First-principles data

When double perovskite Ba₂InSbO₆ is calculated with GW (G₀W₀@HSE06), the computed Eg is 3.69 eV.
When MgIn₂Se₄ in R-3m, rhombohedral is calculated with HSE06, the computed Eg is 1.29 eV.